Simulation summary

Within DFT-r2SCAN, La segregated at the Σ5 (310)[001] symmetric tilt grain boundary in fcc Cu (Cu substitutional site, 1.1 Å off the boundary plane, 1 solute/0.81 nm²) (remark: this method missed its lab check) is found to have an E_seg vs. substitutional solute in bulk Cu (E_seg < 0: segregation favored) of -1.50 eV.